Computed values

Task: estimate the r2SCAN result for NbZr2HfO in P4/mmm.
Answer: Zr NQCC (absolute value) 12.8 MHz, highest nuclear quadrupole resonance frequency of zirconium 3.83 MHz, Nb-site Vzz 1.67 ×10²¹ V/m², Nb-site field-gradient asymmetry parameter 0.00, Nb NQCC (absolute value) 12.9 MHz and highest nuclear quadrupole resonance frequency of niobium 2.15 MHz

Q: What does r2SCAN give for BaGe2 in P-3m1?
A: The Ge NQCC (absolute value) is 34.3 MHz and the highest nuclear quadrupole resonance frequency of germanium is 5.72 MHz.

Task: estimate the r2SCAN result for SrMg5Ga2 in Immm.
Answer: Ga NQCC (absolute value) 6.35 MHz and highest nuclear quadrupole resonance frequency of gallium 3.19 MHz

Q: What does r2SCAN give for NaEuGdH6 in P3?
A: The Eu NQCC (absolute value) is 20.1 MHz, the highest nuclear quadrupole resonance frequency of europium is 6.03 MHz, the Gd-site Vzz is -9.26 ×10²¹ V/m², the Gd-site field-gradient asymmetry parameter is 0.00, the Gd NQCC (absolute value) is 284 MHz and the highest nuclear quadrupole resonance frequency of gadolinium is 142 MHz.

Task: estimate the r2SCAN result for Sc2Au6In in C2/m.
Answer: In NQCC (absolute value) 42.0 MHz and highest nuclear quadrupole resonance frequency of indium 6.98 MHz

Task: estimate the r2SCAN result for SrLaSn6 in R-3m.
Answer: La NQCC (absolute value) 3.95 MHz and highest nuclear quadrupole resonance frequency of lanthanum 0.847 MHz

Q: What does r2SCAN give for CaCu3Ga2 in P6/mmm?
A: The Cu NQCC (absolute value) is 5.02 MHz, the highest nuclear quadrupole resonance frequency of copper is 2.86 MHz, the Ga-site Vzz is -7.57 ×10²¹ V/m², the Ga-site field-gradient asymmetry parameter is 0.00, the Ga NQCC (absolute value) is 31.3 MHz and the highest nuclear quadrupole resonance frequency of gallium is 15.7 MHz.

Q: What does r2SCAN give for Ga4Pd2RhCa in R-3m?
A: The Pd NQCC (absolute value) is 17.8 MHz and the highest nuclear quadrupole resonance frequency of palladium is 5.34 MHz.